formula  functional  remark  stretching force constant between Ga and Sb (the 4 nearest Sb) [eV/Å²]
zinc-blende GaSb  PBEsol  the host's gap nearly or wholly closes in this functional  5.1